Simulation summary

According to PET-OMat-S (machine-learned potential), a sodium substitutional on aluminum in tetragonal AlPt$_3$ in P4/mbm, No. 127 (1 in 8) has an energy of substitution of 2.67 eV.
At the DFT-r2SCAN level, TiLu$_2$MgO$_6$(11$\bar{2}$0) in R$\bar{3}$, No. 148 (5.4 Å film) shows an electron affinity χ of 2.55 eV.
At the SOGGA level, Hf4Ti2CN5 in P3m1 shows a density of electronic states g(E) within roughly 0.4 eV on either side of the Fermi level of 0.295 states/eV per atom.
At the r2SCAN+rVV10 level, the (10-10) surface of Y2MnGa3 in P63/mmc (9.5 Å film) (remark: doubtful: it includes the strain energy of another functional's geometry) shows a surface formation energy of 1.32 J/m2.
According to HSEsol, a (110) thin film of ZnCu$_2$Au (about 9 Å thick ({101} on the underlying tetragonal axes), with Ag for the outermost Au) has a work function of 4.68 eV.
According to PET-OMat-S (machine-learned potential), Hf4MnFe3 in P4/mmm has a volume per atom of 15.4 Å3/atom.
At the DFT (LDA) level, SrPb3O4 in Pm-3m (remark: doubtful: it includes the strain energy of another functional's geometry) shows a mixing enthalpy with respect to Fm$\bar{3}$m SrO and Fm$\bar{3}$m PbO of -32.15 meV atom⁻¹.
At the r2SCAN+SOC level, a (0001) film of Pt2Au (about 14 Å thick ({111} on the underlying cubic axes), with Ni for the outermost Pt) shows a work function of 4.44 eV.
According to SG4, a niobium substitutional on palladium in cubic PdSe$_2$ (1 in 8) (remark: doubtful) has an energy of substitution of -0.59 eV.
At the DFT-r2SCAN level, B substituting for Si in Ba3SiO5 in I4/mcm (1 in 8) shows a total spin magnetic moment of the cell of 1 μB and a largest atomic spin magnetic moment of 0.079 μB.
According to DFT-r2SCAN, a sulfur substitutional on selenium (next to 4 Zn) in Zn$_3$CdSe$_4$ in P$\bar{4}$m2, No. 115 (1 in 16) has a lattice parameter along the a axis of 4.060 angstrom, a c of 11.61 angstrom, an avg. dopant–NN distance (4 neighbors) of 2.372 angstrom and a change in average atomic volume of -0.907 %.
According to DFT-r2SCAN, a free-standing 2D crystal of TcAg$_2$Br$_6$ has a density of electronic states g(E) within roughly 0.4 eV on either side of the Fermi level of 0.845 states/eV per atom.